Relaxed structures from a DFT study of interstitial Zn at the Ga core of the 90° Shockley partial in GaSb (F-43m)

They can include metastable forms and reference structures, such as a clean host or a free molecule. Learned potentials proposed many of the starting structures, and made any amorphous part.

The defect in the dipole's cell (Ga288Sb288Zn, charge +2), relaxed in r2SCAN:
577
Lattice="21.2393 -21.3152 0.0118 23.7565 21.3152 -0.032 0 0 17.3492" pbc="T T T"
Sb 16.97 -14.636 0.008
Sb 24.48 -14.648 0.003
Ga 19.479 -13.748 0.01
Ga 26.954 -13.738 0.007
Sb 11.88 -11.091 0.019
Sb 19.443 -11.087 0.008
Sb 26.922 -11.094 0.005
Ga 21.952 -10.206 0.005
Sb 29.426 -7.572 -0.003
Sb 21.987 -7.547 0.007
Ga 24.495 -6.66 0.003
Ga 31.915 -6.707 0.017
Ga 9.288 -6.626 0.002
Ga 16.991 -6.649 0.001
Sb 31.962 -4.056 0.016
Sb 9.191 -3.963 0
Sb 24.615 -3.999 0.002
Ga 19.674 -3.107 0
Ga 27.125 -3.1 -0.006
Sb 3.69 -0.463 0.038
Sb 20.038 -0.462 -0.005
Ga 1.166 0.451 0.005
Ga 8.569 0.451 0.03
Sb 22.868 3.105 -0.004
Sb 38.344 3.064 0.003
Ga 25.391 4.012 -0.004
Ga 40.838 4.019 -0.014
Ga 18.022 4.062 -0.003
Sb 33.097 6.606 0.022
Sb 18.074 6.692 0.003
Sb 25.505 6.668 -0.003
Ga 28.025 7.547 0
Ga 35.626 7.525 -0.006
Ga 20.559 7.567 -0.004
Sb 20.573 10.211 0.001
Sb 28.06 10.21 -0.004
Ga 15.609 11.048 0.024
Ga 23.059 11.106 -0.009
Ga 30.576 11.092 0.007
Sb 23.012 13.76 -0.012
Sb 30.544 13.762 -0.012
Ga 18.049 14.573 -0.017
Ga 25.501 14.649 -0.018
Sb 25.379 17.304 -0.027
Ga 20.391 18.183 -0.021
Ga 33.074 3.911 0.069
Sb 15.579 13.682 0.067
Ga 34.461 -3.265 0.188
Ga 15.003 0.683 0.32
Sb 34.979 -0.685 0.695
Ga 12.693 0.706 1.26
Sb 37.616 -0.659 1.915
Sb 13.248 -3.849 1.956
Sb 11.913 3.166 1.994
Sb 30.625 -11.11 2.146
Ga 13.184 -6.551 2.1
Ga 15.893 -3.051 2.141
Sb 31.104 -0.501 2.121
Ga 26.291 0.461 2.093
Ga 42.492 0.472 2.136
Ga 7.033 4.012 2.124
Ga 14.319 4.166 2.115
Ga 9.412 7.579 2.093
Sb 21.637 17.287 2.147
Ga 24.101 18.194 2.141
Sb 23.753 20.852 2.15
Sb 18.378 -18.192 2.175
Ga 20.865 -17.291 2.176
Sb 28.192 -14.656 2.161
Sb 20.746 -14.64 2.174
Ga 15.654 -13.796 2.178
Ga 23.237 -13.753 2.169
Sb 15.652 -11.106 2.17
Sb 23.199 -11.1 2.169
Ga 33.123 -10.292 2.159
Ga 10.62 -10.164 2.194
Ga 18.177 -10.21 2.18
Ga 25.69 -10.21 2.17
Sb 33.11 -7.667 2.165
Sb 25.716 -7.558 2.169
Sb 10.641 -7.453 2.161
Sb 18.217 -7.536 2.186
Ga 20.746 -6.66 2.178
Ga 28.209 -6.678 2.162
Sb 5.399 -3.993 2.184
Sb 20.874 -3.997 2.184
Sb 28.303 -4.022 2.163
Ga 37.996 -3.274 2.166
Ga 30.796 -3.159 2.187
Ga 23.403 -3.095 2.168
Ga 7.884 -3.039 2.172
Sb 16.465 -0.435 2.213
Sb 23.742 -0.446 2.152
Ga 4.92 0.466 2.189
Ga 18.958 0.46 2.198
Sb 4.574 3.113 2.162
Sb 19.169 3.112 2.171
Sb 26.645 3.107 2.152
Ga 36.93 3.86 2.165
Ga 21.667 4.007 2.169
Ga 29.214 3.969 2.16
Sb 29.298 6.644 2.161
Sb 36.882 6.571 2.154
Sb 21.771 6.66 2.166
Sb 14.363 6.769 2.166
Ga 31.842 7.505 2.205
Ga 16.86 7.569 2.173
Ga 24.269 7.562 2.165
Sb 16.857 10.197 2.188
Sb 24.301 10.219 2.164
Sb 31.867 10.205 2.175
Ga 19.333 11.09 2.169
Ga 26.804 11.108 2.162
Sb 19.285 13.734 2.168
Sb 26.768 13.768 2.158
Ga 21.757 14.635 2.158
Ga 29.271 14.664 2.154
Ga 35.584 -6.819 2.276
Sb 7.472 -0.394 2.265
Sb 34.286 3.009 2.291
Sb 35.554 -4.188 2.376
Ga 33.547 0.443 2.612
Sb 12.855 -0.372 3.838
Ga 12.208 -3.031 4.233
Sb 41.21 -0.466 4.24
Ga 29.875 0.447 4.241
Ga 38.638 0.451 4.198
Ga 10.707 4.091 4.175
Sb 10.658 6.721 4.247
Sb 22.112 -18.204 4.345
Ga 24.582 -17.296 4.344
Sb 16.966 -14.65 4.341
Sb 24.473 -14.651 4.34
Ga 19.477 -13.761 4.341
Ga 26.954 -13.774 4.33
Sb 19.446 -11.101 4.341
Sb 26.907 -11.13 4.333
Ga 29.387 -10.259 4.319
Ga 14.395 -10.166 4.329
Ga 21.954 -10.217 4.338
Sb 21.991 -7.559 4.339
Sb 29.38 -7.628 4.329
Sb 14.42 -7.467 4.304
Ga 31.879 -6.854 4.333
Ga 24.494 -6.662 4.335
Sb 31.878 -4.237 4.329
Sb 24.614 -4.006 4.332
Ga 4.08 -3.121 4.346
Ga 27.117 -3.11 4.327
Sb 3.717 -0.464 4.346
Sb 27.389 -0.456 4.303
Ga 1.213 0.458 4.326
Sb 15.467 3.145 4.276
Sb 22.883 3.108 4.335
Sb 38.312 3.096 4.318
Sb 8.264 3.171 4.323
Ga 17.966 4.007 4.338
Ga 25.409 4.011 4.324
Ga 40.834 4.005 4.304
Sb 18.05 6.655 4.341
Sb 25.523 6.675 4.327
Ga 20.541 7.54 4.334
Ga 35.627 7.505 4.333
Ga 13.132 7.597 4.333
Ga 28.046 7.565 4.326
Sb 13.116 10.218 4.34
Sb 20.562 10.189 4.333
Sb 28.09 10.242 4.326
Ga 23.047 11.093 4.333
Ga 30.616 11.147 4.336
Sb 23.002 13.748 4.328
Sb 30.607 13.851 4.326
Ga 18.048 14.593 4.346
Ga 25.489 14.638 4.324
Sb 25.359 17.293 4.315
Ga 20.397 18.199 4.311
Sb 11.882 -11.105 4.352
Ga 9.403 -6.555 4.36
Ga 16.968 -6.613 4.354
Sb 39.207 -4.075 4.36
Sb 17.063 -3.939 4.365
Sb 9.341 -3.727 4.351
Ga 19.641 -3.084 4.35
Sb 20.011 -0.439 4.427
Ga 15.374 0.487 4.414
Ga 22.562 0.458 4.36
Sb 30.438 3.063 4.357
Sb 33.092 6.594 4.404
Ga 15.618 11.029 4.366
Sb 15.598 13.655 4.406
Ga 34.286 -3.292 4.541
Zn 10.294 -1.085 4.539
Ga 33.057 3.896 4.466
Ga 8.505 0.555 4.553
Sb 33.799 -0.698 5.066
Ga 11.601 0.684 5.976
Sb 31.15 -0.675 6.26
Sb 37.657 -0.506 6.432
Ga 42.469 0.457 6.416
Sb 11.842 3.252 6.388
Ga 9.426 7.563 6.438
Sb 18.35 -18.203 6.51
Ga 20.846 -17.305 6.513
Sb 20.733 -14.65 6.514
Sb 28.191 -14.638 6.503
Ga 23.227 -13.766 6.512
Ga 15.701 -13.744 6.508
Sb 15.675 -11.072 6.494
Sb 23.187 -11.112 6.511
Sb 30.631 -11.115 6.483
Ga 33.116 -10.256 6.52
Ga 10.621 -10.177 6.52
Ga 18.197 -10.199 6.507
Ga 25.679 -10.227 6.5
Sb 25.698 -7.578 6.505
Sb 33.106 -7.631 6.529
Sb 10.642 -7.469 6.541
Sb 18.236 -7.536 6.505
Ga 20.76 -6.66 6.506
Ga 28.19 -6.716 6.5
Ga 13.185 -6.578 6.5
Sb 28.253 -4.073 6.502
Sb 5.377 -4.013 6.513
Sb 20.888 -4.002 6.504
Sb 13.246 -3.88 6.525
Ga 30.741 -3.276 6.478
Ga 37.954 -3.171 6.508
Ga 7.853 -3.053 6.546
Ga 23.416 -3.102 6.503
Sb 23.765 -0.455 6.517
Ga 26.271 0.478 6.494
Sb 4.582 3.122 6.5
Sb 19.144 3.1 6.514
Sb 26.625 3.121 6.504
Ga 7.042 4.037 6.506
Ga 14.366 4.043 6.48
Ga 21.657 3.994 6.501
Ga 29.174 4.006 6.496
Ga 37.035 3.99 6.524
Sb 14.345 6.681 6.488
Sb 21.765 6.652 6.503
Sb 29.283 6.671 6.505
Sb 36.948 6.659 6.5
Ga 16.837 7.539 6.513
Ga 24.268 7.548 6.497
Ga 31.819 7.543 6.54
Sb 16.846 10.175 6.534
Sb 24.3 10.207 6.498
Sb 31.858 10.228 6.515
Ga 19.329 11.062 6.503
Ga 26.804 11.093 6.497
Sb 19.294 13.705 6.5
Sb 26.762 13.754 6.49
Ga 21.756 14.643 6.495
Ga 29.264 14.646 6.498
Sb 21.641 17.3 6.486
Ga 24.108 18.207 6.486
Sb 23.774 20.867 6.461
Ga 35.592 -6.807 6.58
Sb 35.561 -4.177 6.648
Ga 15.848 -3.009 6.562
Sb 7.266 -0.435 6.644
Ga 4.788 0.467 6.559
Ga 18.724 0.46 6.596
Sb 34.518 3.062 6.635
Sb 16.117 -0.353 6.781
Ga 35.232 0.488 6.945
Sb 11.06 -0.461 8.314
Ga 30.143 0.449 8.542
Ga 11.709 -3.067 8.582
Sb 27.558 -0.46 8.595
Sb 41.371 -0.467 8.623
Ga 38.89 0.437 8.551
Sb 30.475 3.091 8.635
Ga 10.683 4.109 8.615
Sb 10.655 6.729 8.612
Sb 22.111 -18.203 8.682
Ga 24.585 -17.301 8.683
Sb 16.969 -14.635 8.683
Sb 24.482 -14.649 8.678
Ga 19.479 -13.748 8.685
Ga 26.954 -13.736 8.665
Sb 11.88 -11.094 8.696
Sb 19.443 -11.087 8.683
Sb 26.922 -11.093 8.666
Ga 14.406 -10.202 8.669
Ga 21.952 -10.207 8.679
Ga 29.411 -10.217 8.651
Sb 29.426 -7.572 8.667
Sb 14.453 -7.523 8.65
Sb 21.987 -7.548 8.682
Ga 16.992 -6.653 8.679
Ga 24.495 -6.661 8.676
Ga 31.915 -6.707 8.69
Ga 9.289 -6.633 8.703
Sb 31.962 -4.057 8.689
Sb 39.198 -4.102 8.653
Sb 9.193 -3.969 8.697
Sb 17.121 -3.991 8.68
Sb 24.615 -4 8.677
Ga 4.114 -3.101 8.701
Ga 19.673 -3.109 8.679
Ga 27.125 -3.101 8.668
Sb 20.037 -0.464 8.689
Ga 1.193 0.454 8.706
Ga 8.573 0.477 8.733
Ga 22.547 0.459 8.663
Sb 8.267 3.134 8.664
Sb 22.867 3.105 8.675
Sb 38.343 3.065 8.678
Sb 15.536 3.24 8.692
Ga 33.074 3.91 8.743
Ga 25.391 4.013 8.672
Ga 40.838 4.02 8.662
Ga 18.018 4.063 8.684
Sb 33.097 6.605 8.697
Sb 18.074 6.692 8.683
Sb 25.504 6.669 8.673
Ga 28.025 7.547 8.677
Ga 35.625 7.523 8.667
Ga 13.141 7.567 8.657
Ga 20.56 7.568 8.673
Sb 13.126 10.189 8.659
Sb 20.575 10.212 8.677
Sb 28.06 10.211 8.673
Ga 15.611 11.05 8.702
Ga 23.061 11.109 8.667
Ga 30.576 11.091 8.688
Sb 15.58 13.684 8.742
Sb 23.015 13.763 8.663
Sb 30.544 13.762 8.672
Ga 18.05 14.575 8.659
Ga 25.505 14.655 8.663
Sb 25.384 17.311 8.656
Ga 20.39 18.184 8.657
Sb 3.733 -0.448 8.775
Ga 34.46 -3.265 8.862
Ga 14.958 0.688 9.039
Sb 34.976 -0.685 9.367
Ga 12.686 0.669 10.077
Sb 37.612 -0.658 10.589
Sb 13.239 -3.876 10.696
Sb 11.889 3.155 10.726
Sb 20.748 -14.638 10.848
Sb 28.188 -14.618 10.826
Ga 23.24 -13.753 10.845
Sb 15.651 -11.107 10.848
Sb 23.2 -11.1 10.843
Sb 30.626 -11.096 10.819
Ga 33.125 -10.285 10.836
Ga 25.692 -10.213 10.839
Sb 33.111 -7.662 10.84
Sb 25.717 -7.561 10.841
Ga 28.21 -6.679 10.834
Ga 13.172 -6.565 10.777
Sb 28.304 -4.023 10.836
Ga 37.995 -3.272 10.841
Ga 23.402 -3.098 10.844
Ga 15.871 -3.045 10.821
Sb 31.104 -0.501 10.795
Sb 23.744 -0.449 10.829
Ga 26.292 0.459 10.768
Ga 42.491 0.475 10.812
Sb 4.586 3.105 10.838
Sb 26.645 3.105 10.827
Ga 36.929 3.861 10.839
Ga 21.661 4.005 10.846
Ga 29.213 3.966 10.835
Ga 7.016 4.064 10.807
Ga 14.298 4.16 10.818
Sb 29.297 6.641 10.836
Sb 36.882 6.571 10.829
Sb 21.77 6.659 10.842
Sb 14.359 6.765 10.849
Ga 9.413 7.596 10.777
Ga 24.267 7.564 10.841
Sb 24.303 10.222 10.839
Ga 19.332 11.089 10.845
Ga 26.807 11.115 10.839
Sb 19.285 13.733 10.843
Sb 26.779 13.779 10.834
Ga 21.757 14.636 10.834
Ga 29.284 14.683 10.843
Sb 21.637 17.287 10.823
Ga 24.101 18.196 10.822
Sb 23.751 20.853 10.83
Sb 18.38 -18.188 10.85
Ga 20.869 -17.289 10.852
Ga 15.654 -13.795 10.853
Ga 10.618 -10.169 10.868
Ga 18.176 -10.211 10.855
Sb 10.631 -7.469 10.859
Sb 18.217 -7.538 10.865
Ga 20.746 -6.661 10.854
Sb 5.441 -3.967 10.866
Sb 20.874 -3.998 10.862
Ga 30.796 -3.159 10.86
Ga 7.946 -3.021 10.907
Sb 16.428 -0.432 10.924
Ga 5.068 0.465 10.908
Ga 18.922 0.452 10.88
Sb 19.164 3.105 10.852
Ga 31.84 7.502 10.879
Ga 16.855 7.566 10.852
Sb 16.856 10.196 10.865
Sb 31.865 10.198 10.853
Ga 35.584 -6.815 10.951
Sb 34.286 3.009 10.965
Sb 35.553 -4.186 11.05
Sb 7.67 -0.355 11.067
Ga 33.547 0.443 11.286
Sb 12.687 -0.392 12.582
Ga 12.067 -2.983 12.906
Sb 41.202 -0.465 12.91
Ga 29.876 0.446 12.916
Ga 38.632 0.454 12.871
Ga 10.666 4.121 12.911
Sb 10.658 6.743 12.926
Sb 22.119 -18.2 13.019
Ga 24.592 -17.3 13.02
Sb 24.477 -14.653 13.014
Sb 16.966 -14.648 13.016
Ga 19.477 -13.76 13.015
Ga 26.952 -13.763 13.009
Sb 11.88 -11.108 13.028
Sb 19.447 -11.1 13.016
Sb 26.905 -11.122 13.008
Ga 29.386 -10.253 12.995
Ga 14.392 -10.163 13.006
Ga 21.956 -10.216 13.013
Sb 21.992 -7.559 13.014
Sb 29.38 -7.623 13.004
Sb 14.412 -7.468 12.984
Ga 31.879 -6.851 13.008
Ga 24.497 -6.668 13.01
Ga 16.96 -6.612 13.028
Ga 9.377 -6.503 13.031
Sb 31.878 -4.235 13.005
Sb 39.205 -4.074 13.035
Sb 24.616 -4.011 13.006
Sb 17.053 -3.939 13.041
Sb 9.402 -3.79 13.03
Ga 4.096 -3.113 13.019
Ga 19.63 -3.086 13.025
Ga 27.118 -3.113 13.002
Sb 3.744 -0.454 13.008
Sb 27.391 -0.459 12.977
Ga 1.232 0.464 12.991
Ga 22.556 0.455 13.033
Sb 15.45 3.104 12.954
Sb 22.881 3.104 13.008
Sb 30.438 3.061 13.031
Sb 38.312 3.099 12.992
Sb 8.204 3.23 12.997
Ga 17.937 3.991 13.011
Ga 25.406 4.007 12.998
Ga 40.835 4.008 12.979
Sb 18.043 6.641 13.017
Sb 25.52 6.671 13.002
Ga 20.532 7.535 13.009
Ga 35.626 7.506 13.009
Ga 13.13 7.607 13.014
Ga 28.041 7.561 13
Sb 13.119 10.226 13.016
Sb 20.561 10.185 13.007
Sb 28.086 10.234 13
Ga 15.62 11.034 13.041
Ga 23.045 11.093 13.008
Ga 30.607 11.141 13.01
Sb 23.004 13.748 13.002
Sb 30.613 13.831 13
Ga 18.049 14.595 13.021
Ga 25.492 14.642 12.998
Sb 25.371 17.297 12.988
Ga 20.394 18.2 12.985
Sb 20.006 -0.441 13.097
Ga 15.174 0.436 13.071
Ga 33.057 3.896 13.141
Sb 33.091 6.592 13.079
Sb 15.599 13.658 13.081
Ga 34.286 -3.29 13.216
Ga 8.783 0.665 13.342
Sb 33.799 -0.696 13.741
Ga 11.06 0.659 14.364
Sb 31.15 -0.674 14.936
Sb 11.826 3.139 15.044
Sb 37.656 -0.505 15.106
Ga 42.462 0.458 15.079
Ga 14.31 4.012 15.131
Ga 9.424 7.578 15.113
Sb 23.763 20.865 15.111
Sb 18.351 -18.202 15.183
Ga 20.847 -17.304 15.185
Sb 20.734 -14.649 15.188
Sb 28.186 -14.611 15.191
Ga 23.229 -13.765 15.184
Ga 15.701 -13.741 15.185
Sb 15.673 -11.069 15.171
Sb 23.188 -11.111 15.186
Sb 30.63 -11.104 15.161
Ga 33.116 -10.251 15.196
Ga 10.619 -10.172 15.195
Ga 18.196 -10.198 15.182
Ga 25.681 -10.23 15.181
Sb 25.699 -7.58 15.184
Sb 33.106 -7.627 15.205
Sb 10.63 -7.474 15.192
Sb 18.234 -7.535 15.177
Ga 20.759 -6.66 15.18
Ga 28.191 -6.717 15.177
Ga 13.164 -6.557 15.17
Sb 28.254 -4.073 15.179
Sb 5.41 -4.007 15.175
Sb 20.888 -4.003 15.175
Sb 13.216 -3.864 15.159
Ga 30.742 -3.275 15.154
Ga 37.954 -3.169 15.183
Ga 23.416 -3.104 15.176
Ga 7.898 -3.049 15.166
Ga 15.816 -3.009 15.23
Sb 23.766 -0.456 15.187
Sb 7.315 -0.433 15.248
Ga 4.835 0.46 15.213
Ga 26.272 0.477 15.167
Sb 4.585 3.119 15.179
Sb 19.143 3.094 15.179
Sb 26.625 3.12 15.177
Ga 21.654 3.991 15.172
Ga 29.173 4.005 15.17
Ga 37.035 3.991 15.2
Ga 7.028 4.074 15.185
Sb 14.335 6.657 15.158
Sb 21.764 6.65 15.175
Sb 29.282 6.668 15.178
Sb 36.948 6.66 15.176
Ga 16.822 7.528 15.184
Ga 24.266 7.547 15.17
Ga 31.818 7.542 15.214
Sb 16.843 10.167 15.207
Sb 24.299 10.206 15.172
Sb 31.857 10.224 15.186
Ga 19.325 11.058 15.176
Ga 26.803 11.094 15.169
Sb 19.292 13.702 15.173
Sb 26.766 13.755 15.163
Ga 21.754 14.64 15.168
Ga 29.268 14.649 15.159
Sb 21.639 17.298 15.158
Ga 24.106 18.205 15.152
Ga 35.593 -6.804 15.255
Sb 35.561 -4.174 15.323
Ga 18.705 0.456 15.255
Sb 34.518 3.063 15.31
Sb 16.103 -0.353 15.406
Ga 35.232 0.489 15.621
Sb 11.046 -0.406 16.882
Ga 11.683 -2.996 17.204
Ga 30.142 0.45 17.218
Ga 38.893 0.436 17.225
Ga 10.683 4.098 17.217
Ga 24.58 -17.298 17.349
Ga 14.404 -10.192 17.345
Ga 29.41 -10.217 17.331
Sb 14.448 -7.51 17.314
Sb 39.198 -4.103 17.326
Sb 17.121 -3.987 17.336
Ga 4.111 -3.112 17.347
Sb 27.558 -0.459 17.27
Sb 41.374 -0.467 17.294
Ga 22.549 0.459 17.331
Sb 8.268 3.116 17.318
Sb 30.476 3.092 17.31
Sb 15.54 3.244 17.336
Sb 10.651 6.719 17.279
Ga 13.136 7.561 17.32
Sb 13.125 10.184 17.331
Sb 22.107 -18.204 17.355
